First-principles data

Within PET-OMat-S (machine-learned potential), Ag2CoCu (P-6m2) is found to have an elastic stiffness constant C44 of 31.05 GPa, a νH of 0.360, a vL (polycrystal) of 4.173 km/s, a transverse sound velocity vt of the polycrystalline aggregate of 1.950 km/s and a Debye temperature from elastic constants of 266.6 K.

Within DFT-PBEsol, AgBrClNa (R3m) (+0.75% biaxial strain in the (0001) plane) is found to have an average volume per atom of 23 Å3/atom.